Task: estimate the r²SCAN result for double perovskite AlNaK2H6 (species: H2).
Answer: energy required to liberate one H2 molecule 1.11 eV per molecule and first-stage gravimetric H2 release capacity 2.75 %